DFT results

Crystal; Symmetry; Theory; Transverse sound velocity vt of the polycrystalline aggregate [km s⁻¹]; Debye temperature from elastic constants [K]
W3Ta2MoAl2; Pm, #6; PET-OMAD-S (machine-learned potential); 2.753; 364.9
Lu2Rh5B4; Fmmm, #69; DFT (PBEsol); 3.052; 431.8